Calculated properties

Q: What does harmonic transition-state theory on optB88-vdW//rev-vdW-DF2 give for the reaction Al(C2H5)3Cl* + ZrCp2Cl* → Zr(C2H5)Cp2Cl* + Al(C2H5)2Cl* on Al-terminated D023-ZrAl3(110) (remark: the same calculation in rev-vdW-DF2 missed its lab check on barriers; the path's real top is probably higher; only an estimate, as no saddle converged)?
A: The log10(kf/s⁻¹) at 200 °C, per site at unit coverages is 0.8, the log10(kf/s⁻¹) at 300 °C, per site at unit coverages is 2.9, the log10(kf/s⁻¹) at 400 °C, per site at unit coverages is 4.3 and the log10 kb (s⁻¹ per site, unit coverages) at 300 °C is 4.9.

Q: What does r²SCAN+rVV10 give for wurtzite GaN with Li on 16.7% of the cation sites and Ta on 16.7% of the cation sites (stress-free, one quasi-random Ga32Li8Ta8N48 cell)?
A: The average volume per cation is 23.51 Å^3, the axial ratio is 1.571 and the mean u parameter is 0.3887.

Q: What does LAK on r²SCAN geometries give for a Zn atom (bonded to 4 O; 3.65 Å from the defect) at an O vacancy (charge 0; the missing O was bonded to 3 In; nearest metals In at 1.3 Å, In at 1.7 Å, In at 3.4 Å, Zn at 3.5 Å and In at 3.5 Å) in amorphous In-Zn-O with In:Zn = 2:1 (remark: such values missed their lab check; a learned potential made the glass; the structure isn't a minimum in HSE06; it may ionize in a larger cell; includes a lasting rearrangement of the glass)?
A: The C_Q(⁶⁷Zn) is 7.5 MHz.

Task: estimate the HISS result for a S vacancy (VS) in 2H-molybdenum disulfide [P63/mmc] (net spin 0 μB at charge 0 and 1 μB at charge -1) (remark: may be a broken-symmetry spin state).
Answer: configuration coordinate displacement ΔQ for the 0/-1 transition 1.70 amu^½ Å and ΔR_max between charge states 0 and -1 0.09 angstrom

Task: estimate the HSE06 result for a Sn substitutional on Si neighboring a Si vacancy (SnSi–VSi) in low quartz (silica) (net spin 0 μB at charge -2 and 1 μB at charge -3) (remark: the same atoms are lower as another defect; a lower electronic state was found; it has rearranged away from the named sites; one charge is never the lowest (negative U); an unsure charge correction; such values missed their lab check).
Answer: relaxation energy in charge state -2, from the equilibrium geometry of charge state -3 5.37 eV

Q: What does r²SCAN+rVV10 give for HfO2 (polar orthorhombic, No. 29) doped with Mg and W on 3.12% and 3.12% of the cation sites respectively (stress-free, one quasi-random Hf30MgWO64 cell) (remark: not checked against measurements)?
A: The mean optical dielectric constant is 4.78.

Task: estimate the DD-r²SCAN result for an Al substitutional on Si neighboring a C-on-Si antisite (AlSi–CSi) in 4H-silicon carbide (in its lowest form at each charge) (remark: not checked against measurements).
Answer: (1-/0) charge transition level above the VBM 0.59 eV, dε(0/-1)/dP, referenced to the VBM 0 meV/GPa and d[EC − ε(0/-1)]/dP 3 meV/GPa

Task: estimate the PBE0-D3(BJ)/SMD//B3LYP-D4 result for the aqueous cleavage of the Si-Si bond of SiH(OSiH3)2-SiH3 (a cluster model of silicon's native oxide) by OH⁻ with N(CH3)4⁺ (3 further explicit waters, etchant at 1 mol/L, its parts already together, associative path) (remark: this method missed its lab check).
Answer: Gibbs energy of activation at 25 °C taken as the largest increase from the reactants or any preceding minimum 32.0 kJ/mol and decadic logarithm of the Eyring–Polanyi rate per bond in s⁻¹ at 25 °C with the pre-formed etchant complex at 1 mol dm⁻³ 7.2

Task: estimate the HSE06 result for an Al substitutional on Hf neighboring a Nb substitutional on Hf (AlHf–NbHf) in monoclinic hafnium oxide [P21/c] (in its lowest form at each charge) (remark: its two charges lie on unlike sites or axes; not checked against measurements).
Answer: (1-/0) charge transition level above the VBM 4.10 eV, dε(0/-1)/dP, referenced to the VBM 15 meV/GPa and d[EC − ε(0/-1)]/dP -14 meV/GPa

Q: What does r²SCAN+rVV10 give for the band of the symmetric Si-Cl stretch of Cl bonded to Si (mixed with the Ge-Si stretch of Si bonded to three Cl and Ge; the higher in wavenumber of 2 such; one mode per cell) at the reacting site after the step SiHCl3(g) → SiCl3* + H* (at the two atoms of one dimer (bare Si and bare Ge)) on clean (2 × 1) Si(001) surface (2.4 nm² cell) (remark: not checked against measurements; the product may have lower forms)?
A: The IR intensity per cell with the field normal to the surface is 28 km/mol.

Q: What does r²SCAN+rVV10//rev-vdW-DF2 give for Ir(hfac)(CO)2 adsorbed on Ir(111) precovered with 4.3 C2H5 per nm² (1.61 nm² cell, hfac: hexafluoroacetylacetonate) (remark: the same calculation in rev-vdW-DF2 missed its lab check on clean surfaces)?
A: The adsorbate binding energy (negative = attractive) is -2.46 eV and the change in adsorption energy relative to the clean surface (positive = weaker binding) is 1.15 eV.

Task: estimate the rev-vdW-DF2 result for the band of the bend of NH bonded to two Si (mixed with the antisymmetric Si-N stretch of NH bonded to two Si; the 2nd highest in wavenumber of 3 such; one mode per cell) at the reacting site after the step N-HfCl3* + NH3 → N-HfCl2(NH2)* + HCl (earlier: HfCl4 binds at N-H and loses Cl as HCl) on β-Si3N4(0001) with 6.0 NH2 and 6.0 NH per nm² (1.5 nm² cell) (remark: such values missed their lab check in r2SCAN+rVV10; the product may have lower forms).
Answer: harmonic vibrational frequency 1122 cm-1

Q: What does optB86b-vdW on r²SCAN geometries give for La diffusion via vacancies in ZrB2 (zirconium diboride) [P6/mmm] (on Zr's site, paired with a vacancy of Zr) (remark: the same calculation in r2SCAN missed its lab check; may not be converged with the cell's size)?
A: The Ea for diffusion at constant cv is 5.76 eV.

Q: What does harmonic transition-state theory on r²SCAN+rVV10//rev-vdW-DF2 give for the reaction Al(hfac)(CH3)2* → Al(hfac)(CH3)* + CH3* on Rh(100) (hfac: hexafluoroacetylacetonate) (remark: the same calculation in rev-vdW-DF2 missed its lab check on barriers)?
A: The log10 k_fwd (s⁻¹) at 200 °C is 12.5, the log10 k_fwd (s⁻¹) at 300 °C is 12.6, the log10 k_fwd (s⁻¹) at 400 °C is 12.7, the log10 kb (s⁻¹ per site, unit coverages) at 300 °C is 5.9 and the base-10 logarithm of the reactive sticking coefficient at 300 °C is 0.0.

Q: What does optB88-vdW on rev-vdW-DF2 geometries give for an ordered monolayer of the thiol C11H24OS (R-SH → RS* + ½ H2, R = 11-hydroxyundecyl) on pristine Au(111) (remark: not checked against measurements; without the metal adatoms that real thiolates bind; without the herringbone reconstruction; a small difference, which magnifies errors)?
A: The reaction energy per additional molecule as coverage goes from 3.92 to 4.58 nm⁻² (negative if favourable) is -2.3 eV and the reaction energy per additional molecule as coverage goes from 4.58 to 5.49 nm⁻² (negative if favourable) is -1.3 eV.

Task: estimate the r²SCAN+rVV10 result for the reaction O-Ga(NMe2)2* + H2O → O-Ga(NMe2)(OH)* + HNMe2 (co-reactant's ligand exchange; following O-H* + Ga(NMe2)3 → O-Ga(NMe2)2* + HNMe2; the grafted Ga is bonded to two O of the surface) on hydroxylated bixbyite In2O3(111) (3.4 bridging OH nm⁻²) (1.78 nm² cell).
Answer: length of the newly formed Ga-O bond in the product 1.84 angstrom

Task: estimate the r²SCAN on HSE06 geometries result for a N substitutional on O neighboring H in an interstitial position (N_O–H_i) in MgO (magnesium oxide) (charge +1, spin 1/2, about Cs symmetry, nucleus: Mg with 1 H at 1.94 Å, 5 O at 1.96 to 2.14 Å and 1 N at 2.29 Å, 2.29 Å from the atom with the most spin, mean of 2 alike) (remark: the isotropic part lacks core polarization).
Answer: ²⁵Mg Fermi contact term a_iso 2.52 MHz and ²⁵Mg axial hyperfine parameter b (A∥ = a + 2b) -0.55 MHz

Task: estimate the one-shot HSE06 on r²SCAN+rVV10 orbitals and geometries result for a free-standing (211) film of 5 cation layers cut from antipolar orthorhombic (Pbca) ZrO2 (indexed on a 10.1 × 5.3 × 5.1 Å cell, with 4 × (O replaced by 2 F) on each face per 91 Å² cell) (remark: this method missed its lab check; the k-mesh can miss a band edge).
Answer: ionization energy (IE) from the bulk VBM to the mean vacuum level of the two faces 9.03 eV

Task: estimate the one-shot HSE06 on r²SCAN+rVV10 orbitals and geometries result for a free-standing (-111) film of 6 cation layers cut from monoclinic (P21/c) HfO2 (with 2 H2O taken up on each face, doped with 1 Ti for Hf per 44 Å² cell, dopants in the middle layers) (remark: not checked against measurements).
Answer: dopant solution energy (rutile TiO2 consumed, monoclinic HfO2 formed) 0.383 eV per Ti

Task: estimate the optB86b-vdW on r²SCAN geometries result for Al solute in RuSi (ruthenium monosilicide) [Pm-3m] (rich limits set by the pure elements or spontaneous vacancies, ignoring other compounds) (remark: the same calculation in r2SCAN missed its lab check).
Answer: Ru-rich equilibrium activation enthalpy of diffusion via V_Si, with its most stable site as the zero of energy 2.40 eV and Q (V_Si mechanism, equilibrium, Si-rich, from the most stable site) 3.00 eV

Task: estimate the r²SCAN+rVV10 result for the reaction Li* + F* + DME(g) → Li vacancy + LiF(DME)(g) (DME = 1,2-dimethoxyethane) at a top Li atom (originally bonded to 5 F) on LiF(100) surface (1.18 nm² cell) (remark: not checked against measurements).
Answer: overall reaction energy, normalised to the number of atoms removed 2.93 eV

Q: What does r²SCAN+rVV10 give for the band of the torsion of OH bonded to Ga (the 2nd highest in wavenumber of 3 such; one mode per cell) at the reacting site after the step O-H* + MoO2Cl2 → O-MoO2Cl* + HCl on OH/H-terminated GaAs(110) (one OH on each surface Ga, one H on each surface As) (1.4 nm² cell) (remark: not checked against measurements; the product may have lower forms)?
A: The IR intensity per cell with the field normal to the surface is 9.9 km/mol.

Task: estimate the r²SCAN with HSE06 band edges result for interstitial K in Dy2O3 [Ia-3] (with the pure elements as reservoirs) (remark: a lower state may be missing; the guest's 4f shell is frozen; not checked against measurements).
Answer: formation energy with the Fermi level at midgap 2.12 eV and favored charge state for the Fermi level at the gap center 1 e

Q: What does r²SCAN ΔSCF on r²SCAN+rVV10 geometries give for a C atom (in C2H6N; bonded to 3 H and N; one of 2 alike) of the adsorbed product of the step Sn(NMe2)4 → Sn(NMe2)3* + NMe2* on unpassivated germanium (100) in the p(2×2) tilted-dimer structure (coverage 0.78 per nm²) (remark: its lab check passed, but had no case like this; the product may have lower forms)?
A: The C 1s binding energy (referenced to the vacuum level of the adsorbate-free surface, calibrated to one measured line) is 290.10 eV.

Task: estimate the TASK on r²SCAN geometries result for bulk SiGe (F-43m) in which 3.12% of the silicon sites are occupied by vanadium (impurity density 7.3×10²⁰ cm⁻³) (ordered alloy, periodic array of neutral dopants, at the undoped r2SCAN lattice, no spin-orbit coupling) (remark: the same calculation in HSE06 missed its lab check).
Answer: calculated Δ(EC − EV) on doping for the host-like band edges 0.102 eV

Task: estimate the LDA result for gallium-doped Hf0.5Zr0.5O2, antipolar orthorhombic phase (Pbca), 12.5% of cation sites doped, 3.12% of oxygen sites vacant as compensation (clamped to the polar phase's (001) plane at -2% biaxial strain, in its own lowest orientation, one quasi-random Hf14Zr14Ga4O62 cell) (remark: not checked against measurements).
Answer: smallest of the three pseudocubic lattice parameters 4.875 angstrom, intermediate pseudocubic lattice parameter 5.088 angstrom and longest edge of the pseudocubic cell 5.153 angstrom

Q: What does ωB97X-D3(BJ) give for the saddle point for the gas-phase W(NH2)2Cl4 + NH3 → W(NH2)3Cl3 + HCl protonolysis reaction (singlet path, step 1 of 2)?
A: The interatomic distance R(W-Cl) for the bond cleaved during the reaction is 3.60 angstrom, the W–Cl Mayer BO (bond cleaved in the reaction) is 0.19, the interatomic distance R(H-N) for the bond cleaved during the reaction is 1.06 angstrom, the H–N Mayer BO (bond cleaved in the reaction) is 0.81, the separation of the tungsten and nitrogen atoms between which the reaction forms a bond is 2.20 angstrom and the bond order (Mayer) of the W–N bond formed on going from reactants to products is 0.65.

Task: estimate the HSE06 result for Si on Hf's site near the interface of monoclinic HfO2(001) on amorphous SiO2 (0.4 Å into the monoclinic HfO2 from interface 2, at a site bonded to 7 O) (remark: one site in one model).
Answer: total spin magnetization in charge state +2 0.00 μ_B, shortest bond distance from the Si atom, to a neighbouring O, charge state +2 1.596 angstrom and IAO charge on the silicon atom (q = +2) 1.78 e

Q: What does HSE06 on r²SCAN geometries give for a Ga atom (bonded to 4 O; to 5 O without the defect; 2.40 Å from the defect) at an O vacancy (charge 0; the missing O was bonded to 3 Ga and 1 Zn; nearest metals Ga at 1.4 Å, Ga at 1.8 Å, Ga at 2.4 Å, Zn at 2.5 Å and Ga at 3.7 Å) in amorphous In-Ga-Zn oxide (In:Ga:Zn = 1:4:1) (remark: such values missed their lab check; a learned potential made the glass)?
A: The C_Q(⁷¹Ga) is -16.6 MHz.

Task: estimate the collision-limit rate theory on ωB97M-V//ωB97X-D3(BJ) result for the gas-phase conversion of TiH2I2 to TiH3I via protonolysis by H2 with release of HI (remark: this method missed its lab check on rates; no saddle was found, and the real rate may be far lower).
Answer: log10 of the upper-bound bimolecular rate constant in cm³/(molecule·s) at 100 °C (high-pressure limit) -32.6, log10 of the upper-bound bimolecular rate constant in cm³/(molecule·s) at 200 °C (high-pressure limit) -27.4, log10 of the upper-bound bimolecular rate constant in cm³/(molecule·s) at 300 °C (high-pressure limit) -24.0 and log10 of the upper-bound bimolecular rate constant in cm³/(molecule·s) at 400 °C (high-pressure limit) -21.7

Task: estimate the RPBE//rev-vdW-DF2 result for the reaction SiBrN(CH3)2* → SiN(CH3)2* + Br* on Si-terminated HfSi(210) (axes b < c < a).
Answer: ETS − EIS, with the adsorbed reactant as initial state 0.06 eV

Task: estimate the HSE06 result for a Hf substitutional on Al neighboring an O vacancy (HfAl–VO) in theta-alumina (in its lowest form at each charge) (remark: not checked against measurements).
Answer: V_rel (q = 0) 6.7 Å^3